Simulation summary

formula; space group; case; functional; D(E) averaged from about 0.2 eV below to about 0.2 eV above E_F [states/eV per atom]; spin polarisation of the electronic states near the Fermi level [%]; highest spin moment of any atom [Bohr magnetons]; energy difference ΔE with respect to the unstrained lattice [meV per atom]; direction-averaged in-plane stress σ_ip (positive for tension) [GPa]
Co3RuSi4; R3, rhombohedral; -2% equibiaxial strain in (0001); PBEsol; 0.570; -28.24; 0.243; 11.69; -8.598